First-principles data

rock-salt ThN in Fm-3m; DFT (r2SCAN); real part of the dielectric function at 633 nm -6.4; dielectric loss factor ε″ at 633 nm wavelength 4.9